alpha-quartz GeO<sub>2</sub>, Br<sub>i</sub> diffusion, path: the lowest for long-range travel along one line, charge +1 by r2SCAN (remark: not checked against measurements) -> migration barrier 0.98 eV, migration volume (positive if pressure raises the barrier) 7.9 Å³, slope of the migration barrier with tensile biaxial strain in the (001) plane -38 meV/%, slope of the migration barrier with tensile strain under uniaxial stress along [100] (minimum over orientations) -56 meV/%, slope of the migration barrier with tensile strain under uniaxial stress along [100] (maximum over orientations) 18 meV/%
Al in #225, Al vacancy migration, host-atom diffusion by RPBE on r2SCAN geometries (remark: not checked against measurements) -> migration barrier (in all three dimensions) 0.61 eV
Nb in #229, Cd diffusion by exchange with a vacancy, Nb-site substitutional–vacancy pair, vacancy also on the Nb site by r2SCAN (remark: not checked against measurements) -> migration barrier (in all three dimensions) 0.67 eV, top of the highest hop in which the guest moves (above the lowest guest-vacancy pair) 0.66 eV, solute-vacancy binding energy (positive if they attract) 0.19 eV
Nb<sub>4</sub>N<sub>3</sub> in #139, Ge diffusion by exchange with a vacancy, Nb-site substitutional–vacancy pair, vacancy also on the Nb site by PBEsol on r2SCAN geometries (remark: not checked against measurements; activation energies built on it missed their lab check) -> migration barrier (within the (001) plane) 3.31 eV, upper bound on the migration barrier (in all three dimensions) 3.83 eV, top of the highest hop in which the guest moves (above the lowest guest-vacancy pair) 2.07 eV
NiAl in Pm-3m, Os migration by the vacancy mechanism, starting from Os on Al's site and a vacancy of Al, whose lowest pair has Os moved to Ni's site by RPBE on r2SCAN geometries (remark: not checked against measurements; a lower, disordered structure isn't counted; an upper bound; activation energies built on it missed their lab check) -> migration barrier (in all three dimensions) 1.95 eV, top of the highest hop in which the guest moves (above the lowest guest-vacancy pair) 1.26 eV
diffusion of the interstitial O in bulk tetragonal WSi2 by PBEsol (remark: the same calculation in r2SCAN missed its lab check) -> migration barrier 0.96 eV
TiB<sub>2</sub> in #191, Cr diffusion by exchange with a vacancy, Ti-site substitutional–vacancy pair, vacancy also on the Ti site by r2SCAN (remark: not checked against measurements; activation energies built on it missed their lab check) -> migration barrier (within the (001) plane) 5.80 eV, upper bound on the migration barrier (in all three dimensions) 8.83 eV, top of the highest hop in which the guest moves (above the lowest guest-vacancy pair) 4.71 eV
TiN in #225, La diffusion by exchange with a vacancy, Ti-site substitutional–vacancy pair, vacancy also on the Ti site by RPBE on r2SCAN geometries (remark: not checked against measurements; activation energies built on it missed their lab check) -> migration barrier (in all three dimensions) 3.15 eV, top of the highest hop in which the guest moves (above the lowest guest-vacancy pair) 2.23 eV
MoC in #187, Pt diffusion by exchange with a vacancy, Mo-site substitutional–vacancy pair, vacancy also on the Mo site by optB86b-vdW on r2SCAN geometries (remark: not checked against measurements; activation energies built on it missed their lab check) -> migration barrier (within the (001) plane) 3.45 eV, upper bound on the migration barrier (in all three dimensions) 3.66 eV, top of the highest hop in which the guest moves (above the lowest guest-vacancy pair) 3.33 eV
diffusion of the pair of substitutional Cl and a vacancy on Si sites along the coincidence interface of tetragonal MoSi2(110) with β-Si3N4(0001), periodic interface cell with 3:1 surface cells, 29.9° between the lattices, Si<sub>3</sub>N<sub>4</sub> strain 3.1% × 2.8% by r2SCAN (remark: this method missed its lab check; an idealized interface) -> migration barrier (along [-111]) 3.34 eV, migration barrier (in the plane, perpendicular to [-111]) 3.34 eV, migration barrier in the easiest direction minus the bulk's 1.82 eV, migration barrier in the easiest direction minus the bulk's, plus the segregation energy -0.61 eV
ZrSi2 in Cmcm, Os migration by the vacancy mechanism, on Zr's site, paired with a vacancy of Zr, axes c < a < b by r2SCAN (remark: not checked against measurements; an upper bound; activation energies built on it missed their lab check) -> migration barrier (within the (010) plane) 3.63 eV, top of the highest hop in which the guest moves (above the lowest guest-vacancy pair) 2.29 eV
TiSi in #62, Ni diffusion by exchange with a vacancy, Ti-site substitution plus Ti vacancy, b < c < a cell convention by RPBE on r2SCAN geometries (remark: not checked against measurements; activation energies built on it missed their lab check) -> migration barrier (along [010]) 2.99 eV, upper bound on the migration barrier (in all three dimensions) 3.41 eV, top of the highest hop in which the guest moves (above the lowest guest-vacancy pair) 0.80 eV
zinc-blende GaAs in #216, v<sub>Ga</sub>-mediated Zn<sub>Ga</sub> diffusion, path: the lowest for long-range travel, charge -4 by HSE06 (remark: the pair may not be bound) -> migration barrier 2.04 eV
diffusion of the pair of substitutional Cl and a vacancy on Si sites along the (011) twin boundary in C54 TiSi2, with a the shortest axis and c the longest by r2SCAN (remark: not checked against measurements) -> migration barrier (along [100]) 2.54 eV, migration barrier (along [01-1]) 2.22 eV, migration barrier in the easiest direction minus the bulk's 1.06 eV, migration barrier in the easiest direction minus the bulk's, plus the segregation energy -0.04 eV
Ni<sub>3</sub>Si in #221, Cr<sub>i</sub> diffusion by PBEsol on r2SCAN geometries (remark: not checked against measurements) -> migration barrier (within the (001) plane) 0.62 eV, migration barrier (in all three dimensions) 1.43 eV, solution energy at the highest saddle (against bulk Cr) 5.16 eV, energy of the true interstitial above the lowest form, where it takes a host atom's site 0.50 eV, migration barrier as a true interstitial, never resting on a host atom's site 0.79 eV
wurtzite BeO in #186, Ar<sub>i</sub> diffusion, path: the lowest for long-range travel, charge 0 by HSE06 (remark: not checked against measurements) -> migration barrier 1.23 eV